InGaZnO4 with an amorphous structure, O atom (bonded to 1 In, 1 Ga and 1 Zn; 3.27 Å from the defect) at an O vacancy (charge 0; the missing O was bonded to 2 In, 1 Ga and 1 Zn; nearest metals In at 1.8 Å, Zn at 1.9 Å, Ga at 2.2 Å, In at 2.7 Å and Zn at 3.2 Å) by r2SCAN meta-GGA (remark: such values missed their lab check; a learned potential made the glass) -> ¹⁷O quadrupolar coupling constant C_Q 4.21 MHz, asymmetry parameter of the nuclear quadrupole interaction 0.62